crystal & space group & case & functional & remark & conduction band minimum below the vacuum level [eV] \\
\hline
Hf₄TiSSe₉ & - & nanosheet & r2SCAN meta-GGA & - & 5.23 \\
Mo₂VSe₆ & Cm, no. 8 & nanosheet, 1 monolayer & BEEF-vdW & - & 5.53 \\
Zn₂SeTe & Cm, no. 8 & (010) slab, film thickness 10.4 Å & r²SCAN+D4 & - & 3.50 \\
Gd3CuO6 & P-1 & (110) surface, 5.9 Å film & DFT (PBEsol) & doubtful: the cells may differ in a second way, such as a distortion that only some of them made, so their differences needn't come from the stated change & 4.70 \\
K₂NiO₂ & I4/mmm, no. 139 & (110) slab, film thickness 11.1 Å & HSE06 hybrid DFT & - & 1.34 \\
Na₂LiRhH₆ & Fm-3m, no. 225 & (110) slab, film thickness 7.6 Å & DFT (PBEsol) & - & 2.75 \\
orthorhombic BiFeO₃ & - & (100) slab, film thickness 8.3 Å & r2SCAN meta-GGA & not the ground state & 4.74 \\
Ag₂PbBr₄ & C2/m, no. 12 & (010) slab, film thickness 11.2 Å & HSE06 hybrid DFT & - & 3.59 \\